First-principles data

rev-vdW-DF2 run on 1T-tantalum diselenide finished: calculated density = 8.61 g/cc, ΔE vs. competing phases = 19 meV per atom, electronic density of states at the Fermi level N(EF) = 0.52 per eV per atom [experiment: density 8.569 g/cm³ (1T)]